Task: estimate the r2SCAN result for Tm<sub>5</sub>H<sub>4</sub>F<sub>11</sub> (P-3m1).
Answer: volume 13 Å³ per atom

Task: estimate the r²SCAN+U result for Ni<sub>9</sub>O<sub>10</sub> (P-1).
Answer: volume 9 Å³ per atom

Task: estimate the r²SCAN+rVV10 result for In<sub>2</sub>Sb<sub>2</sub>Te<sub>5</sub> (P-3m1).
Answer: volume 34 Å³ per atom

Q: What does r2SCAN give for K<sub>2</sub>CuAuS<sub>4</sub> (Amm2)?
A: The density is 3.18 g/cm³, the energy above competing phases is 57 meV/atom and the cohesive energy is 3.27 eV/atom.

Task: estimate the r2SCAN result for CuRu<sub>2</sub>O<sub>4</sub> (Fd-3m).
Answer: shear modulus 25 GPa and Young's modulus 72 GPa

Q: What does r2SCAN give for Hf4Co4SnSb3 (P-43m)?
A: The bulk modulus is 150 GPa.

Task: estimate the r²SCAN+rVV10 result for VWSe<sub>2</sub>S<sub>2</sub> (P-6m2).
Answer: volume 19 Å³ per atom

Q: What does r2SCAN give for the (010) surface of TiTaO4 (Cmm2)?
A: The work function is 4.2 eV.

Q: What does r2SCAN give for MgAl<sub>2</sub>SiP<sub>4</sub> (Pmn2<sub>1</sub>)?
A: The volume is 21 Å³ per atom.

Task: estimate the r2SCAN result for W<sub>2</sub>Re<sub>6</sub>B (01-12) (P-3m1).
Answer: surface energy 2.6 J/m²

Task: estimate the r2SCAN result for SrPbTiSnS<sub>6</sub> (P2<sub>1</sub>/m).
Answer: energy of formation -1.2 eV per atom

Task: estimate the r2SCAN result for CoIr2Sn3 (Amm2).
Answer: largest atomic moment 1.05 μB, magnetisation 0.00 T, size of the spin polarisation at Fermi level 0.00 % and lead of parallel spins over the best other order -42 meV per magnetic atom

Task: estimate the r2SCAN result for BeGaBO<sub>4</sub> (I-4).
Answer: share of the positive part of the expansion at 300 K that modes with a negative Grüneisen parameter cancel, by r2SCAN 3 % and mean linear thermal expansion at 300 K in the full quasi-harmonic approximation by r2SCAN 3.8 10⁻⁶/K

Q: What does strained cells' levels (r²SCAN, without spin-orbit coupling) give for As4S3 (R3m) (temperature: 600, bands: hse06, carriers: holes, doping: 21)?
A: The holes' deformation potential is 1.2 eV.

Task: estimate the r²SCAN+rVV10 result for PF<sub>3</sub> (phosphorus trifluoride) (Cm).
Answer: energy of formation -2.5 eV per atom

Q: What does r2SCAN give for V7Fe17Ga4Al4 (I4/mmm) (remark: the magnetic order is undecided)?
A: The largest atomic moment is 2.52 μB, the magnetisation is 0.06 T, the size of the spin polarisation at Fermi level is 6 % and the lead of parallel spins over the best other order is -63 meV per magnetic atom.